First-principles data

When Ir on Ga's site in wurtzite GaN (P63mc) (charge +2) is calculated with DFT-r2SCAN (remark: such values missed their lab check, which had only other elements), the initial-state Ga 2p BE shift vs. the perfect crystal (avg. of 7 atoms, 3.2 Å from defect center) is 0.92 eV and the initial-state Ga 2p BE shift vs. the perfect crystal (avg. of 3 atoms, 3.3 Å from defect center) is 0.90 eV.